Computed values

Compound  System  Functional  Maximum Hirshfeld net spin (α − β) at any one chlorine centre  Hirshfeld spin on the OEt group
gaseous MoCl3(OEt)  name: trichloro(ethoxo)molybdenum  ωB97X-D3(BJ)  0.13  0.10